First-principles data

HISS+SOC predicts that BaAuP [I41md] has a theoretical direct band gap of 0.183 eV.

PET-OMAD-S (machine-learned potential) predicts that GaLuRb2Br5Cl [P1] (remark: doubtful: the cell is unstable against strain in DFT) has a bulk modulus of 19 GPa.